DFT results

1. ilmenite-type CuVO3 (R-3): DFT (PBEsol) median photon energy hν for optical transitions 1.468 eV
2. trigonal LaHfSbO6 (P312): r2SCAN meta-GGA median photon energy hν for optical transitions 9.437 eV
3. trigonal In2Al6Sb5As3 (P3m1), -1% biaxial strain in the (0001) plane: TASK median photon energy hν for optical transitions 4.928 eV
4. Sb2SeO6 (Ccce): TASK median photon energy hν for optical transitions 7.093 eV
5. orthorhombic AgH2OCl (Pmma), -2% biaxial strain in the (001) plane: r2SCAN meta-GGA median photon energy hν for optical transitions 9.276 eV, E_strained − E_unstrained 1.241 meV per atom, average in-plane stress (tensile positive) -0.604 GPa
6. trigonal RbMgBiCl6 (P312), at 1.5 GPa: HSE06+BSE median photon energy hν for optical transitions 7.651 eV
7. orthorhombic HfO3 (Cmcm), +1% biaxial strain in the (010) plane: MS0 median photon energy hν for optical transitions 9.950 eV
8. tetragonal CsPbBr3 (P4/mbm): revTPSS median photon energy hν for optical transitions 5.302 eV
9. orthorhombic In4GaB2P7 (Imm2), +3% biaxial strain in the (010) plane, other dimensions held: r2SCAN meta-GGA median photon energy hν for optical transitions 4.205 eV, E_strained − E_unstrained 19.13 meV per atom, average in-plane stress (tensile positive) 4.835 GPa
10. Al2O3 (Pna21): TASK median photon energy hν for optical transitions 16.12 eV
11. tetragonal La2MoO6 (I-42m), at 3 GPa: DFT (PBEsol) median photon energy hν for optical transitions 7.659 eV
12. rhombohedral Ca2AuO2I (R-3m), +1.5% biaxial strain in the (10-10) plane, other dimensions held: DFT (PBEsol) median photon energy hν for optical transitions 6.233 eV, E_strained − E_unstrained 3.394 meV per atom, average in-plane stress (tensile positive) 1.866 GPa